crystal, space group, system, theory, remark, result
gas-phase dissociative ionization e⁻ + P(tBu)Cl2 → PCl2⁺ + tBu + 2 e⁻, -, -, r2SCAN-D4//ωB97X-D3(BJ), not checked against measurements, thermochemical threshold energy at 0 K 11.08 eV
amorphous InGaZnO4 quenched at 270 K/ps, -, "Zn atom (bonded to 4 O; 3.15 Å from the defect) at an O vacancy (charge +2; the missing O was bonded to 2 In and 2 Zn; nearest metals In at 2.4 Å, Zn at 2.4 Å, In at 2.4 Å, Zn at 2.5 Å and Zn at 3.2 Å)", LAK on r2SCAN geometries, such values missed their lab check; a learned potential made the glass, quadrupole coupling C_Q of ⁶⁷Zn 14.0 MHz
"Hf-doped InGaZnO4 (R3m, 6.25% of Ga sites, 7.7×10²⁰ cm⁻³)", -, "crystalline, separate Ga and Zn layers, periodic dopants (q = 0), undoped r2SCAN cell, w/o SOC", r2SCAN, the same calculation in HSE06 missed its lab check, optical effective mass along c (undoped host with as many electrons in rigid bands) 0.395 m_e; optical effective mass perpendicular to c (undoped host with as many electrons in rigid bands) 0.389 m_e
alpha-aluminum oxide, -, "tantalum replacing aluminum, defects of charge +2, no scattering by free electrons or holes, mean over crystal directions", PBEsol (partly with r2SCAN force constants) + T-matrix and Boltzmann transport, the same calculation in r2SCAN missed its lab check on dopants that give free carriers; the defect's scattering is probably a little low; may not be converged in the phonon mesh, threshold defect concentration (lowering the lattice thermal conductivity at 300 K by 10%) 1.3e+19 cm⁻³; threshold defect concentration (lowering the lattice thermal conductivity at 300 K by 50%) 2.3e+20 cm⁻³
the gas-phase dissociative ionization e⁻ + InCl(OH2) → InCl + H2O⁺ + 2 e⁻, -, -, B2GP-PLYP-D3(BJ)//ωB97X-D3(BJ), not checked against measurements, thermochemical threshold energy at 0 K 12.84 eV
BaCu2As2, "I4/mmm, tetragonal", r2SCAN-optimized geometry, r2SCAN + SOC, -, "product ρλ of resistivity and mean free path (constant mean free path, along a) 12.9 ×10⁻¹⁶ Ω m²; product ρλ of resistivity and mean free path (constant mean free path, along c) 24.2 ×10⁻¹⁶ Ω m²; product ρλ of resistivity and mean free path (constant mean free path, from the conductivity's mean over directions) 15.3 ×10⁻¹⁶ Ω m²"
aqueous cleavage of the Si-N bond of Si(NHSiH3)3-NH2 (a cluster model of silicon nitride) by NH2OH (by its O), -, "3 additional explicit water molecules, 1 M etchant, associative mechanism", PBE0-D3(BJ)/SMD//B3LYP-D4, this method missed its lab check; ωB97M-V's Si-N barriers are far below those from measured etch rates, "Gibbs energy barrier at 25 °C (largest rise from the reactants or any minimum reached first) 67.4 kJ/mol; log10 of the Eyring rate per bond in s⁻¹ (25 °C, 1 mol/L of etchant) 1.0"
amorphous SiO2 with 4.1 OH/nm², -, "reaction OH* + PhPO3H2 → C6H6O3P* + H2O (PhPO3H2 = phenylphosphonic acid), 1.45 nm² supercell, gas pressure 10 Pa", transition-state theory on ωB97M-V//r2SCAN+rVV10, not checked against measurements; one patch of a glass that a learned potential made; the slab has a lower form, Arrhenius activation energy of desorption of the gaseous product (250 °C) 0.55 eV; log10 of the rate constant of desorption of the gaseous product in s⁻¹ (250 °C) 10.0
"biaxially strained H-covered Si(001)-(2×1), ε = +3.0%", -, "reaction SiCl2(g) + H* → SiHCl2* (insertion in a surface bond) at a surface Si atom, A = 2.51 nm² per surface cell", transition-state theory on ωB97M-V//r2SCAN+rVV10 with a CCSD(T) cluster correction, not checked against measurements, "log10 of the rate of crossing the barrier in s⁻¹ (from the gas at 1 Torr, per free site, 400 °C) -0.4; log10 of the rate of crossing the barrier in s⁻¹ (from the gas at 1 Torr, per free site, 600 °C) 0.1; log10 of the rate of crossing the barrier in s⁻¹ (from the gas at 1 Torr, per free site, 800 °C) 0.5; log10 of the rate of crossing the barrier in s⁻¹ (from the gas at 1 Torr, per free site, 1000 °C) 0.7; log10 of the rate constant of crossing the barrier in s⁻¹ (from the adsorbed state, 400 °C) 6.7; log10 of the rate constant of crossing the barrier in s⁻¹ (from the adsorbed state, 600 °C) 7.9"
nitrogen-on-oxygen substitutional defect in amorphous indium-gallium-zinc oxide (In:Ga:Zn molar ratio of 5:1:6), -, "charge 0, with N bonded to Zn at 1.92 Å, Zn at 1.93 Å, Zn at 1.95 Å, Zn at 1.96 Å", r2SCAN, a learned potential made the glass, Bader charge of that N -1.24 e
β-gallium(III) oxide, "C2/m, monoclinic", "arsenic replacing oxygen, 4i lattice site, nearest-neighbour shell of 3 Ga atoms, mean separation 1.87 Å", DD-RSH-CAM, a further charge may be stable; this method missed its lab check, highest stable charge 5 e; lowest stable charge -1 e
HI on Br-precovered Mo(110) (6.2 Br/nm²), -, in-plane cell area 1.12 nm², RPBE//rev-vdW-DF2, the same calculation in rev-vdW-DF2 missed its lab check on clean surfaces, adsorption energy (negative if bound) 0.19 eV
bare Pt(111) slab, -, "reaction MoO2Cl2 → MoO2Cl* + Cl* at a full inhibitor layer of ethanol (bound by EtOH → C2H5O* + ½ H2; 4.2 per nm²), less one molecule per cell,, 1.67 nm² supercell, gas pressure 10 Pa", transition-state theory on r2SCAN+rVV10, "not checked against measurements; a lower path may exist; from a constrained structure, not a true saddle; the product can fall back, so it assumes a further step that takes 1 s; the top may be a constrained point on the way into the layer; with estimated vibrations", "log10 of the net rate per site in s⁻¹, ignoring competing reactions (250 °C) -1.0; log10 of the net rate per site in s⁻¹, ignoring competing reactions (400 °C) -3.7; log10 of the net rate per site in s⁻¹, ignoring competing reactions (550 °C) -5.3"
β-Si3N4(0001) surface terminated with 6.0 NH2 and 6.0 NH per nm², -, "band of the wag of NH2 bonded to N (mixed with the N-N stretch of NH2 bonded to N; one mode per cell) at the reacting site after the step N-MoF5* + N2H4 → N-MoF4(NHNH2)* + HF (earlier: MoF6 binds at N-H and loses F as HF; one surface proton had also moved), in-plane cell area of 1.5 nm²", PBEsol, "not checked against measurements; the product may have lower forms; rough, from few k-points", "infrared intensity (per cell, summed over both in-plane directions) 8.1 km/mol"
interstitial H near the HfO2/Si(001) interface, -, "upper (001) Si/HfO2 face, interface 1, 3.7 Å into Si, bonded to 2 Si (charge +1) or 1 Si (charge -1)", HISS, one site in one model; its depth differs with its charge; the same calculation in HSE06 missed its lab check, effective correlation energy U (charge 0) 0.06 eV
2H-tungsten diselenide, -, platinum replacing tungsten, G0W0@r2SCAN + r2SCAN+rVV10 relaxation energies, "spin-orbit coupling matters here, and is left out; less sure for a partly filled d or f shell; a charge may not be stable; a doubtful quasiparticle; not converged with the cell's size; not checked against measurements", transition level above valence band (-1/-2) 1.44 eV
"bare Cu(111) versus AlN(0001), with NH2 on three in four of the top Al atoms and NH3 on the rest", -, "initial uptake of HfCl4 after the inhibitor acetylacetone (enol) (100 Pa; a layer with a one-molecule gap in each cell wherever it stays), precursor at 10 Pa", transition-state theory on r2SCAN+rVV10 (no better than guessing on published processes), "this method missed its lab check on sticking probabilities; first steps on ideal surfaces, not a film's selectivity; this approach missed its lab check on selectivity; uptake on Cu(111) may be too high", log10 of the uptake rate on Cu(111) over that on AlN (150 °C) 0.0; log10 of the uptake rate on Cu(111) over that on AlN (250 °C) 0.0; log10 of the uptake rate on Cu(111) over that on AlN (350 °C) 0.2
solid Zr(C13H14)Br2 (C13H14 has SMILES CC(C)(c1ccc[cH-]1)c1ccc[cH-]1), -, "molecular crystal, sp. gr. P21/m, Z(primitive) = 2", r2SCAN+rVV10//rev-vdW-DF2, the same calculation in rev-vdW-DF2 missed its lab check on differences between like compounds, static sublimation energy (no vibrations) 127.6 kJ/mol; sublimation enthalpy at 298 K 123.6 kJ/mol
an isolated pair of neutral C and Nb atoms, -, "lowest electronic state found, relative to the separate atoms", scalar-relativistic ωB97M-V, not checked against measurements, interaction energy (0.9 Å apart) 59.53 eV; interaction energy (1 Å apart) 32.21 eV; interaction energy (1.1 Å apart) 15.78 eV; interaction energy (1.2 Å apart) 6.115 eV; interaction energy (1.3 Å apart) 0.457 eV; interaction energy (1.4 Å apart) -2.764 eV
gas-phase dissociation CoCp(C2H4)2 → CoCp(C2H4) + C2H4, -, -, PBE0-D3(BJ)//ωB97X-D3(BJ), not checked against measurements; the double hybrid and the other functionals disagree, bond dissociation energy at 0 K 0.48 eV
an O vacancy near the interface of Si4O5N2 on Si(001), -, "0.8 Å into the amorphous Si4O5N2 from interface 1, total charge 0, reaction: among the atoms of Si-Si + H2, a step that breaks H-H and forms Si-H and Si-H", HISS, one path at one site in one model; a more direct path may be much lower; not checked against measurements, forward barrier 0.73 eV; reverse barrier 3.24 eV
SiClCH2CHCH2(a) → SiCH2CHCH2(a) + Cl(a) on the Si-terminated (111) face of CoSi2, -, -, rev-vdW-DF2, the saddle has no imaginary mode on a rigid slab, Si-Cl distance in the transition state (breaking bond) 3.09 Å; net Bader charge on the adsorbate in the transition state -0.77 e; zero-point correction to the forward barrier 0.00 eV
gaseous Zn(allyl), -, name: (allyl)zinc, ωB97M-V without VV10//ωB97X-D3(BJ), not checked against measurements, mean static electronic polarizability 12.9 Å³
amorphous oxide with a metal composition of In:Ga:Zn = 10:1:1, -, "In atom (bonded to 7 O; to 6 O without the defect; 3.61 Å from the defect) at interstitial H (charge +1; as a hydroxyl; nearest metals In at 2.6 Å, In at 2.7 Å, In at 2.8 Å, Ga at 3.0 Å and In at 3.2 Å)", HSE06 on r2SCAN geometries, "such values missed their lab check, which had only other elements; a learned potential made the glass", quadrupole coupling C_Q of ¹¹⁵In 155 MHz
an isolated pair of neutral Fe and Se atoms, -, "lowest electronic state found, head-on collision, by centre-of-mass energy", scalar-relativistic Hartree-Fock, not checked against measurements, distance of closest approach (at 1 eV) 1.872 Å; distance of closest approach (at 3 eV) 1.754 Å; distance of closest approach (at 10 eV) 1.533 Å; distance of closest approach (at 30 eV) 1.293 Å; distance of closest approach (at 100 eV) 1.020 Å; distance of closest approach (at 300 eV) 0.792 Å
copper dialuminide, "I4/mcm, tetragonal", "migration of the iodine interstitial, via kick-out of Al by I, along the slowest diffusion direction, in the (001) plane", PBEsol + harmonic transition-state theory on rescaled r2SCAN geometries and vibrations, "not checked against measurements; the small cell strains the interstitial, raising its energy; the small cell strains the saddle, raising its energy; the whole cell distorts at a saddle, so it may depend much on the cell's size; one saddle of the network is mostly a move of host atoms, with an assumed prefactor; most of the impurity would be trapped at vacancies, so a measured diffusivity would be lower", log10 of the diffusivity in m²/s (100 °C) -25.9; log10 of the diffusivity in m²/s (400 °C) -17.4; log10 of the diffusivity in m²/s (800 °C) -13.4; activation energy of diffusion (Arrhenius slope at 400 °C) 1.42 eV; log10 of the diffusion prefactor D0 in m²/s (400 °C) -6.7
wurtzite GaN with Mg on 8.33% of the cation sites and Zr on 8.33% of the cation sites, -, "(0001) film at -2% biaxial strain, one quasi-random Ga40Mg4Zr4N48 cell", r2SCAN, not checked against measurements, static permittivity perpendicular to c (at fixed strain) 9.78; static permittivity along c (at fixed strain) 11.79
reaction SnH2Cl(g) + e⁻ → SnHCl(g) + H⁻(g), -, -, r2SCAN-D4//ωB97X-D3(BJ), not checked against measurements, thermochemical threshold energy at 0 K 1.01 eV
"monoclinic (P21/c) HfO2 with Gd on 12.5% of the cation sites, Ce on 6.25% of the cation sites and compensating vacancies on 3.12% of the O sites", -, "stress-free, one quasi-random Hf26Gd4Ce2O62 cell", r2SCAN, not checked against measurements; the polar phase is strongly distorted, energy relative to the polar Pca21 phase -5.2 meV per formula unit
thermal atomic layer deposition of ruthenium on Ru(0001) from bis(methylcyclopentadienyl)ruthenium followed by (CH3)2NNH2, -, "doses: 10 Pa for 2 s then 100 Pa for 10 s, with 5 s purges", a mean-field microkinetic model on RPBE//rev-vdW-DF2 (worse than guessing on published processes), "this model missed its lab check; the model has no sink for the precursor's carbon, so any that stays limits growth; no growth of Ru, with solid C favoured; that may be false, as this functional puts deposition too far uphill", net Ru growth per cycle (100 °C) 0.00 atoms/nm²; net Ru growth per cycle (200 °C) 0.00 atoms/nm²
InF3(01-12) surface, -, "reaction In* + 3 F* + 2 pyridine(g) → In vacancy + InF3(py)2(g) (py = pyridine) at a top In atom (originally bonded to 6 F), surface area of 1.17 nm² per cell", RPBE//r2SCAN+rVV10, not checked against measurements, overall reaction energy per atom removed 1.48 eV
wurtzite Al0.83Sc0.17N with La on 12.5% of the cation sites, -, "stress-free, one quasi-random Al34Sc8La6N48 cell, single domain", HSE06, not checked against measurements, elastic constant C11 254 GPa; elastic constant C12 133 GPa; elastic constant C13 114 GPa; elastic constant C33 235 GPa; elastic constant C44 80 GPa